DFT results

Within r²SCAN with half a core hole, an O atom (neighbours Zn at 1.96 Å (which has 4 O), In at 2.08 Å (4 O), In at 2.13 Å (5 O), In at 2.46 Å (5 O); 2.51 Å from the defect) at an O vacancy (charge +2; the missing O was bonded to 1 In, 1 Ga and 1 Zn; nearest metals Ga at 2.0 Å, Zn at 2.1 Å, In at 2.3 Å, Ga at 2.6 Å and Ga at 3.3 Å) in reduced-density amorphous InGaZnO4 (ρ = 5.53 g cm⁻³) (broadened by 1 eV, energy scale aligned to the experimental peak of ZnO) (remark: such values missed their lab check; a learned potential made the glass; includes a lasting rearrangement of the glass) is found to have an O K-edge absorption onset at a cross section of 0.25 Mb of 531.23 eV, a normalized first moment of the O K-edge XAS spectrum over 528–548 eV of 538.24 eV, a X-ray absorption peak energy Ep (O K edge, 1st of 3 peaks) of 535.7 eV, an energy of the 2nd of 3 peaks in the O K-edge XANES of 537.6 eV and a hν at O K-edge XAS peak 3 of 3 of 541.8 eV.
The etch step (*O)2SiF2 + H2O(g) → (*O)SiF2(OH) + *OH (H2O breaking the Si-O back bond) on hydroxylated α-quartz SiO2(0001) with 9.7 geminal silanols per nm² (simulation cell with a 1.44 nm² cross-section parallel to the surface) was studied in r²SCAN+rVV10, where its ZPE correction to the activation energy from the adsorbed state equals -0.09 eV, its zero-point contribution to the energy of the transition state above the separated reactants equals 0.00 eV, its zero-point energy correction to the pre-reaction adsorption energy equals 0.09 eV and its zero-point energy correction to the reaction energy, from separated reactants to product equals 0.09 eV.